r2SCAN gives trigonal PtAg<sub>2</sub> (P-3m1, No. 164) a spectral extent of optical hyperbolicity of 0.00 eV.